* MgZn3W4O16 (space group P2, #3), nitrogen-on-oxygen substitution (site 8 of 8), 1/32 substitution: HSE06 lattice parameter a 6.764 Å, b 5.753 Å, lattice constant c 6.841 Å, average distance from the dopant site to its nearest neighbor 1.901 Å, relative change in volume per atom 0.607 %
* TaSn4S7Se3 (space group P3m1, #156): r2SCAN+D3(BJ) lattice parameter a 3.648 Å, lattice constant c 30.15 Å
* A15 Nb3Pt, ruthenium-on-niobium substitution, 1/24 substitution: r²SCAN lattice parameter a 5.156 Å, mean distance between the dopant and its 14 nearest neighbours 2.976 Å, relative change in volume per atom -0.841 %
* BaCuBiAs (space group P4/nmm, #129): r²SCAN lattice parameter a 4.404 Å, lattice constant c 11.46 Å
* paramontroseite vanadium dioxide, lead-on-vanadium substitution, 1/8 substitution: PBEsol lattice parameter a 10.22 Å, b 2.853 Å, lattice constant c 4.968 Å, mean distance between the dopant and its 6 nearest neighbours 2.444 Å, relative change in volume per atom 13.34 %
* NaSrRu2O6 (space group Pmc2_1, #26): r²SCAN lattice parameter a 7.763 Å, b 5.460 Å, lattice constant c 5.456 Å
* InAl3PAs3 (space group Pmm2, #25), lead-on-indium substitution, 1/4 substitution: r²SCAN lattice parameter a 4.056 Å, b 4.058 Å, lattice constant c 11.58 Å, mean distance between the dopant and its 4 nearest neighbours 2.756 Å, relative change in volume per atom 1.303 %
* Mg2IrInO6 (space group R3, #146): r²SCAN (remark: not the ground state) lattice parameter a 5.219 Å, lattice constant c 14.02 Å
* CoTeS, selenium-on-sulfur substitution in a sheet, 1/12 substitution: r²SCAN lattice parameter a 3.374 Å, thickness excluding van der Waals radii 2.950 Å, mean distance between the dopant and its 3 nearest neighbours 2.356 Å, ΔA_atom/A_atom 0.580 %
* Ga4Al3P3Sb4 (space group Cm, #8), tellurium-on-phosphorus substitution (site 1 of 3), 1/9 substitution: r²SCAN lattice parameter a 7.248 Å, b 4.186 Å, lattice constant c 23.90 Å, mean distance between the dopant and its 4 nearest neighbours 2.777 Å, relative change in volume per atom 2.068 %
* Ba2MgZn3Si4 (space group P-4m2, #115), lead-on-silicon substitution (site 1 of 3), 5% Pb doping: r²SCAN lattice parameter a 4.466 Å, lattice constant c 10.85 Å, mean distance between the dopant and its 4 nearest neighbours 2.807 Å, relative change in volume per atom 1.309 %
* Ca2LaSbO6 (space group P2_1/c, #14): HSE06 lattice parameter a 5.671 Å, b 5.967 Å, lattice constant c 9.992 Å, crystal density 5.194 g/cm^3, mean distance to the closest neighbouring atom 2.095 Å, lattice angle β of the conventional cell 124.3 °
* La2PtPd, (11-20)-cut slab, ≈8-Å-thick layer, film plane {110} in the underlying cubic frame: PBEsol lattice parameter a 7.266 Å, b 7.266 Å, mean distance to the closest neighbouring atom 2.843 Å, thickness excluding van der Waals radii 6.371 Å
* Mn6Co6WGe5 (space group P-62m, #189), long dopant–dopant distance: PBEsol lattice parameter a 6.991 Å, lattice constant c 10.02 Å, minimum distance between the two tungsten atoms 5.009 Å
* Ruddlesden-Popper Sr2TiO4 (space group I4/mmm), P substituting for O (next to 2 Ti), 1 in 20: HSE06 lattice parameter a 4.024 Å, lattice constant c 12.45 Å, mean distance between the dopant and its 2 nearest neighbours 2.372 Å, relative change in volume per atom 6.625 %
* Ti3Ir2In3 (space group P-62m, #189), molybdenum-on-titanium substitution, 1/9 substitution: r²SCAN lattice parameter a 7.361 Å, lattice constant c 2.990 Å, mean distance between the dopant and its 12 nearest neighbours 2.893 Å, relative change in volume per atom -0.360 %